Simulation summary

CoNi<sub>7</sub> [Fm-3m, no. 225] was studied in MEAM (force field), where its incompressibility equals 195 GPa.

InGeTe<sub>3</sub> [P-31m, no. 162] was studied in r2SCAN+D3(BJ), where its atomic volume equals 32 Å3/atom.

The (010) surface of IrSbS [Pca21] (6.0 Å film) was studied in r2SCAN, where its calculated band gap E<sub>g</sub> equals 0.4 eV.

The (010) surface of YBiO4 [C2/c] (5.5 Å film) was studied in r2SCAN, where its ionisation energy equals 7.2 eV.

Within LDA, a neutral Sc-on-Cr antisite in ScWCr<sub>4</sub> [F-43m, no. 216] (24-site supercell) is found to have an electronic DOS in a window of about ±0.4 eV centered on the Fermi energy of 0.687 states/eV per atom.

RuCoNi(110) surface [I4mm, no. 107] (d<sub>slab</sub> = 10.8 Å) was studied in HSE03 (remark: doubtful), where its work function φ equals 4.3 eV.

The (11-20) surface of SrCeN2 [R-3m] (10.8 Å film) was studied in PBEsol, where its EA equals 1.5 eV.

CaLa<sub>2</sub>Ru(100) surface [C2/m, no. 12] (d<sub>slab</sub> = 12.6 Å) was studied in rev-vdW-DF2 (remark: doubtful: it includes the strain energy of another functional's geometry), where its surface energy σ equals 0.5 J m-2.

stannite Cu<sub>2</sub>CdSiTe<sub>4</sub> [I-42m, no. 121] was studied in PBEsol, where its unit-cell edge length a equals 6.090 Å, its cell parameter along the c axis equals 11.76 Å, its density equals 5.922 g/cm3, its mean nearest-neighbour distance equals 2.578 Å and its separation of the closest pair of atoms equals 2.543 Å. When it is measured, a = 6.12, c = 11.79 Å (tetragonal) and the density is 5.86 g/cm³ (stannite, 300 K, X-ray).

Within r2SCAN, BaAu<sub>2</sub>GaAl [P4/nmm, no. 129] is found to have an electronic DOS in a window of about ±0.2 eV centered on the Fermi energy of 0.550 states/eV per atom.

Within r2SCAN+SOC, a neutral Pd vacancy in MgPdGa [P-6m2, no. 187] (36 atoms per supercell, pure elements as reference) is found to have a defect formation energy of 2.1 eV.

A neutral Te vacancy (3-fold site) in RhAgTe<sub>4</sub> [P2/m, no. 10] (24-site supercell) was studied in PBEsol, where its electronic DOS in a window of about ±0.4 eV centered on the Fermi energy equals 0.457 states/eV per atom.

Substitutional Pb on the Ca site in CaYSc<sub>2</sub>Se<sub>4</sub> [P2/m, no. 10] (1/4 substitution) was studied in HSE06, where its substitution energy equals 3.9 eV.

Within MACE-MPA-0 (machine-learned potential), CoPt<sub>2</sub>Ni<sub>3</sub> [Cm, no. 8] (remark: without LO-TO splitting) is found to have a highest-frequency Γ mode without LO–TO splitting of 254 cm⁻¹.

Ti<sub>2</sub>CoPd [Cmmm, no. 65] was studied in EAM (force field), where its incompressibility equals 136 GPa.

A two-dimensional crystal of Ag<sub>2</sub>CdP<sub>2</sub>S<sub>6</sub> [C2/c, no. 15] (thickness 1 layer) was studied in HSE06+D3, where its EA equals 3.5 eV.